When the reaction Ru(chd)(CO)3* → Ru(CO)3* + chd* on Ru(0001) precovered with 7.5 H per nm² (1.59 nm² cell, chd: 1,3-cyclohexadiene) is calculated with RPBE//rev-vdW-DF2 (remark: DFT didn't follow the whole path), the E_TS − E_IS, with the adsorbed reactant as initial state is 1.79 eV and the transition-state level on the energy profile, with the gas-phase reactant as zero is 0.89 eV.